We ran vdW-DF2 on Ge substituting for Si in Mg2Si (Pnma) (1 in 16) (remark: doubtful: it includes the strain energy of another functional's geometry) and found that its substitution energy E_sub is -0.35 eV.